Calculated properties

Ge4MgPd3Y2 [P-4m2] by r2SCAN → interband ε2 (0.5 eV) 68, interband ε2 (0.75 eV) 45, interband ε2 (1 eV) 27, interband ε2 (1.25 eV) 19, interband ε2 (1.5 eV) 17, interband ε2 (2 eV) 15